DFT results

formula, symmetry, system, functional, electron effective mass [m_e]
ordered Ge0.1Si0.9, I-4m2, +1.6% uniaxial strain parallel to [100], GFN1-xTB (tight binding), 0.37